Calculated properties

With r2SCAN+D3(BJ)-ATM, we obtain for orthorhombic Mg2CdZnSe4 (#25) an E_form of -1.11 eV atom⁻¹.
Calculations on rhombohedral SnGeBi2S5 (#160) with r2SCAN+rVV10 (remark: doubtful: differences from other cells or methods may come from unequal k-meshes, smearings or other settings) yield a min. optical phonon freq. at Γ (imag. as negative) of 28.30 cm⁻¹.
Calculations on tetragonal NiMgS2 (#115) with r2SCAN+rVV10 yield an electronic DOS in a window of about ±0.4 eV centered on the Fermi energy of 0.424 states/eV per atom and a largest normal-mode wavenumber at the simulation cell's Brillouin-zone center of 485.2 cm⁻¹.
Calculations on trigonal TiPtS2Se2 (#164) with HSE06+D3(BJ) yield a bulk modulus K of 55 GPa.